- aqueous [Cu(OH)(H2O)5]⁺, octahedral, doublet: ωB97M-V/SMD//B3LYP-D4 with no outer waters intrinsic atomic orbital (IAO) charge of the Cu atom 1.43 e, IAO charge per coordinated H2O (avg.) 0.06 e, q_IAO(OH ligand) -0.75 e, intrinsic atomic orbital (IAO) charge of the most positive hydrogen 0.438 e, Cu spin population 0.77
- aqueous [Cu(C2H7NO)2(H2O)2]²⁺, octahedral, doublet, ligand bound by 2 alcohol OH and 2 amine N, protonated at coordinated alcohol O ×2; ligand, in any protonation state: ethanolamine: ωB97M-V/SMD//B3LYP-D4 with no outer waters intrinsic atomic orbital (IAO) charge of the Cu atom 1.38 e, mean intrinsic atomic orbital charge per ethanolamine ligand 0.25 e, IAO charge per coordinated H2O (avg.) 0.06 e, intrinsic atomic orbital (IAO) charge of the most positive hydrogen 0.428 e, Cu spin population 0.74
- [Cu(C₂F₃O₂)(H₂O)₅]⁺ cation in water, octahedral, doublet, ligand bound by 1 carboxyl O; ligand, in any protonation state: trifluoroacetate: ωB97M-V/SMD//B3LYP-D4 with no outer waters intrinsic atomic orbital (IAO) charge of the Cu atom 1.46 e, intrinsic atomic orbital charge on the trifluoroacetate ligand -0.77 e, IAO charge per coordinated H2O (avg.) 0.06 e, intrinsic atomic orbital (IAO) charge of the most positive hydrogen 0.440 e, Cu spin population 0.80
- uncharged aqueous species [Cu(C₃H₅NO₂S)(H₂O)₃], square pyramidal, doublet, ligand bound by 1 amine N and 1 thiol S; ligand, in any protonation state: L-cysteinate: ωB97M-V/SMD//B3LYP-D4 with no outer waters intrinsic atomic orbital (IAO) charge of the Cu atom 1.22 e, intrinsic atomic orbital charge on the L-cysteinate ligand -1.33 e, IAO charge per coordinated H2O (avg.) 0.04 e, intrinsic atomic orbital (IAO) charge of the most positive hydrogen 0.435 e, Cu spin population 0.60
- [Cu(C₁₀H₁₂N₂O₈)]2- in aqueous media, distorted octahedral, doublet, ligand bound by 2 amine N and 4 carboxyl O; ligand, in any protonation state: ethylenediaminetetraacetate: ωB97M-V/SMD//B3LYP-D4 with no outer waters intrinsic atomic orbital (IAO) charge of the Cu atom 1.39 e, intrinsic atomic orbital charge on the ethylenediaminetetraacetate ligand -3.39 e, Cu spin population 0.76
- uncharged aqueous species [Cu(H₃SiO₄)(H₂O)], linear, singlet, ligand bound by 1 O, protonated at O ×3; ligand, in any protonation state: silicate: ωB97M-V/SMD//B3LYP-D4 with no outer waters intrinsic atomic orbital (IAO) charge of the Cu atom 0.73 e, Σq_IAO over the H₃SiO₄ ligand -0.84 e, net IAO charge on the coordinated water molecule 0.11 e, intrinsic atomic orbital (IAO) charge of the most positive hydrogen 0.446 e
- [Cu(C₂O₄)(H₂O)]- (solvent: water), distorted T-shaped, singlet, ligand bound by 2 carboxyl O; ligand, in any protonation state: oxalate: ωB97M-V/SMD//B3LYP-D4 with no outer waters intrinsic atomic orbital (IAO) charge of the Cu atom 0.74 e, intrinsic atomic orbital charge on the oxalate ligand -1.83 e, net IAO charge on the coordinated water molecule 0.10 e, intrinsic atomic orbital (IAO) charge of the most positive hydrogen 0.442 e
- uncharged aqueous species [Cu(OH)(H₂O)], linear complex, total spin 0: ωB97M-V/SMD//B3LYP-D4 with no outer waters intrinsic atomic orbital (IAO) charge of the Cu atom 0.70 e, net IAO charge on the coordinated water molecule 0.11 e, q_IAO(OH ligand) -0.81 e, intrinsic atomic orbital (IAO) charge of the most positive hydrogen 0.446 e
- [Cu(CHN₄)(H₂O)₄]⁺ cation in water, square pyramidal, doublet, ligand bound by 1 ring N; ligand, in any protonation state: tetrazolate: ωB97M-V/SMD//B3LYP-D4 with no outer waters intrinsic atomic orbital (IAO) charge of the Cu atom 1.44 e, intrinsic atomic orbital charge on the tetrazolate ligand -0.74 e, IAO charge per coordinated H2O (avg.) 0.08 e, intrinsic atomic orbital (IAO) charge of the most positive hydrogen 0.446 e, Cu spin population 0.75